{"compound": "Si3Ge (P-4m2) with Ga on 6.25% of the Ge sites (7.5×10²⁰ cm⁻³)", "system": "ordered alloy, periodic array of neutral dopants, at the undoped r2SCAN lattice, no spin-orbit coupling", "method": "DFT-r2SCAN", "remark": "the same calculation in HSE06 missed its lab check", "calculated change in the band gap (undoped host with as many holes in jellium) [eV]": 0.016, "optical effective mass (undoped host with as many holes in jellium) [m_e]": 0.345, "unscreened plasma energy (undoped host with as many holes in jellium) [eV]": 1.74}
{"compound": "InGaZnO4 (R3m) with Lu on 25% of the Zn sites (3.1×10²¹ cm⁻³)", "system": "crystal with Ga and Zn in separate layers, periodic array of neutral dopants, at the undoped r2SCAN lattice, no spin-orbit coupling", "method": "TASK on r2SCAN geometries", "remark": "the same calculation in HSE06 missed its lab check", "calculated change in the band gap (undoped host with as many electrons in jellium) [eV]": -0.074, "rise of the absorption edge (undoped host with as many electrons in jellium) [eV]": 1.866, "optical effective mass (undoped host with as many electrons in jellium) [m_e]": 0.649, "unscreened plasma energy (undoped host with as many electrons in jellium) [eV]": 2.55}
{"compound": "heavily arsenic-doped 3C-SiC (F-43m, doping concentration 3.0×10²¹ cm⁻³, 6.25% Si-site substitution)", "system": "without spin-orbit coupling, periodic arrangement of neutral dopant atoms, undoped bulk r2SCAN cell dimensions", "method": "LAK on r2SCAN geometries", "remark": "the same calculation in HSE06 missed its lab check", "calculated change in the band gap (undoped host with as many electrons in jellium) [eV]": -0.103, "optical effective mass (undoped host with as many electrons in jellium) [m_e]": 0.414, "unscreened plasma energy (undoped host with as many electrons in jellium) [eV]": 3.17}
{"compound": "Si (Fd-3m) with Te on 1.85% of the Si sites (9.2×10²⁰ cm⁻³)", "system": "periodic array of neutral dopants, at the undoped r2SCAN lattice, no spin-orbit coupling", "method": "DFT-r2SCAN", "remark": "the same calculation in HSE06 missed its lab check", "calculated change in the band gap (undoped host with as many electrons in jellium) [eV]": -0.019, "optical effective mass (undoped host with as many electrons in jellium) [m_e]": 0.369, "unscreened plasma energy (undoped host with as many electrons in jellium) [eV]": 2.62}